1. amorphous multicomponent oxide with In, Ga and Zn cations in a mole ratio of 2:3:1, O atom (bonded to 3 Ga at 1.86 to 1.99 Å), defect-free, quenched sample 4: LAK on r²SCAN geometries (remark: such values missed their lab check; a learned potential made the glass) ¹⁷O quadrupole coupling C_Q (eQV_zz/h) 3.57 MHz
2. amorphous multicomponent oxide with In, Ga and Zn cations in a mole ratio of 3:1:1, O atom (neighbours Ga at 1.87 Å (which has 5 O), Zn at 1.91 Å (4 O), In at 2.07 Å (6 O); 2.4 Å from the defect) at an O vacancy holding one H (charge +1; as H on metal; the missing O was bonded to 1 In and 2 Ga; nearest metals Ga at 1.9 Å, Ga at 2.2 Å, In at 2.8 Å, In at 3.4 Å and In at 3.5 Å): LAK on r²SCAN geometries (remark: such values missed their lab check; a learned potential made the glass; the sign means little, as η is near 1) ¹⁷O quadrupole coupling C_Q (eQV_zz/h) 3.51 MHz, EFG asymmetry parameter η 0.92
3. amorphous multicomponent oxide with In, Ga and Zn cations in a mole ratio of 2:1:3, O atom (bonded to 1 In, 1 Ga and 1 Zn; 2.83 Å from the defect) at an O vacancy holding two H (charge +2; as one H on metal and a hydroxyl; the missing O was bonded to 2 In and 2 Zn; nearest metals In at 2.1 Å, In at 2.2 Å, Zn at 2.6 Å, Zn at 3.1 Å and Zn at 3.2 Å): LAK on r²SCAN geometries (remark: such values missed their lab check; a learned potential made the glass) ¹⁷O quadrupole coupling C_Q (eQV_zz/h) 4.63 MHz
4. amorphous Ga-Zn-O with Ga:Zn = 1:1, O atom (bonded to 2 Ga and 1 Zn; 2.67 Å from the defect) at interstitial H (charge +1; as a hydroxyl; nearest metals Ga at 2.4 Å, Ga at 2.5 Å, Zn at 2.8 Å, Zn at 2.8 Å and Ga at 3.0 Å): DFT (r2SCAN) (remark: such values missed their lab check; a learned potential made the glass) ¹⁷O quadrupole coupling C_Q (eQV_zz/h) 5.17 MHz, EFG asymmetry parameter η 0.28